Simulation summary

crystal  space group  case  theory  result
calcium indium antimonide Ca<sub>5</sub>In<sub>2</sub>Sb<sub>6</sub>  Pbam  (010) surface, against: water  HSE06, as a correction to r2SCAN+rVV10  ionization energy I from DFT-HSE06 3.15 eV; HSE06 electron affinity 2.57 eV
copper manganese vanadium oxide CuMnVO<sub>4</sub>  Cmcm  -  r2SCAN  heat of formation -1.99 eV/atom
NiSc7W12O48  P1  -  HSE06  calculated energy band gap 2.21 eV
Bi<sub>11</sub>SbF<sub>36</sub>  C2  spin-restricted  r2SCAN0  crystal density 8.32 g/cm³
rhombohedral cadmium titanate  -  -  HSE06 with spin-orbit coupling where it matters, at 300 K  electron density-of-states effective mass (HSE06) 7.75 m_e
La-Ni-Ag compound La<sub>2</sub>Ni<sub>2</sub>Ag  Immm  -  r2SCAN+rVV10  bulk modulus B<sub>0</sub> 69 GPa
ErAsTe  Pnma  -  the study of doping limits (r2SCAN, against HSE06's band edges)  n-type Fermi-level limit below E<sub>C</sub> -0.27 eV; VBM-referenced Fermi energy at the hole-doping limit -0.46 eV; lesser of the p-type doping limit above E<sub>V</sub> and the n-type doping limit below E<sub>C</sub> -0.46 eV
Os-Ir-Al compound OsIrAl<sub>2</sub>  Fm-3m  (110) surface  RPBE  energy of adsorption of CO (GGA-RPBE) -2.352 eV